First-principles data

crystal & system & functional & remark & segregation energy at the most stable site, relative to a substitutional site in bulk CoSi$_{2}$ (negative = favorable segregation) [eV] \\
\hline
Mg-for-Si substitution at the Si-terminated CoSi$_{2}$(111)/N-terminated TaN(0001) (WC-type) CSL interface & 1 solute per 0.86 nm², 7:12 surface unit cell match, twist angle 10.9°, TaN strain -2.2% and -2.2% & r²SCAN & not checked against measurements; an idealized interface, with no sites tried inside the TaN; a lower structure may exist; the clean interface may be only metastable & -1.30 \\